DFT-r2SCAN run on SnGe5S2Se4 (C2/m) finished: heat of formation = -0.2 eV/atom